DFT results

Compound, Symmetry, Functional, Shortest Ba–Ag bond length [Å], Shortest Ba–Sr bond length [Å]
monoclinic Ba-Sr-Ag compound Ba₄SrAg, "C2/c, monoclinic", r2SCAN, 3.36, 4.14